Calculated properties

r2SCAN+U run on strontium manganese fluoride SrMnF₆ [#163] finished: volume = 14.5 Å³ per atom
r²SCAN run on Ni-Zn-Al compound Ni₆ZnAl [#187] finished: volume = 11.0 Å³ per atom
r2SCAN+rVV10 run on CsICl₆ [#15] finished: volume = 29.6 Å³ per atom
r²SCAN run on ordered K₁.₅Li₀.₅PdO₃ [#12] finished: volume = 12.5 Å³ per atom
r²SCAN run on V-Pt-Al compound V₁₂Pt₃Al [#47] finished: volume = 13.7 Å³ per atom
r2SCAN+U run on cesium calcium manganese fluoride Cs₂CaMnF₆ [#225] finished: volume = 17.3 Å³ per atom
r²SCAN run on Hf-Ni-Al compound Hf₂Ni₃Al [#194] finished: volume = 14.2 Å³ per atom
r²SCAN run on hafnium zinc nitride Hf₂ZnN [#166] finished: volume = 15.4 Å³ per atom
r2SCAN+rVV10 run on C19H13ClO2 [P21] finished: volume = 9.7 Å³ per atom
r2SCAN+U run on ZrVO4 [Cmmm] finished: volume = 11.3 Å³ per atom
r²SCAN run on Sr2CaAl [P4/mmm] finished: volume = 39.9 Å³ per atom
r²SCAN run on iron ruthenium zinc nitride Fe₂RuZnN [#123] finished: volume = 11.6 Å³ per atom